Simulation summary

[r²SCAN] Ru (Fm-3m), in uniaxial strain normal to (111), lateral lattice held: P-wave modulus M at small strain = 673 GPa